crystal, space group, system, method, remark, result
CO2(ads) → CO(ads) + O(ads) on Ir(211) with a preadsorbed CO density of 9.1 nm⁻², -, in-plane cell area 1.09 nm², RPBE//rev-vdW-DF2, "the reactant is unbound in this method, so this means little", energy barrier for the surface reaction from the adsorbed initial state 1.91 eV
oxygen vacancy with incorporated fluorine near the interface between amorphous HfO2 and the amorphous SiO2 beneath it, -, "1.5 Å deep in a-SiO2, measured from interface 1", r²SCAN, one site in one model; not checked against measurements, "ΔE_pass relative to F2 molecules, EF at mid-gap of a-HfO2 (negative = exothermic) -5.29 eV; passivation reaction energy at the midgap Fermi level of amorphous HfO2, HF consumed and 1/2 H2 formed (negative if exothermic) -2.47 eV"
AlN (aluminum nitride), P63mc, "Y_Al at the perfect basal screw dislocation, Burgers vector 1/3⟨11-20⟩, line along ⟨11-20⟩, core structure: shuffle set, in the middle of a six-membered ring, one defect per 12.4 Å of line", HSE06 on r²SCAN geometries, the same calculation in r2SCAN missed its lab check in Si, "defect–dislocation binding energy for q = 0, positive for attraction 2.05 eV"
elementary step CH3OH* → CH3* + OH* on Mo(321) at an Br precoverage of 6.3 nm⁻², -, in-plane cell area 1.11 nm², optB88-vdW//rev-vdW-DF2, "the same calculation in rev-vdW-DF2 missed its lab check on clean surfaces' barriers; a structure isn't fully relaxed; the layer rearranges into a higher form than its reference, and a lower one may exist; a lower path, on which other bonds change too, may exist", "energy barrier for the surface reaction from the adsorbed initial state 0.98 eV; activation energy of the reverse reaction from the separately adsorbed products 2.38 eV; change in transition-state energy from the clean surface, with both energies relative to the gas 0.49 eV"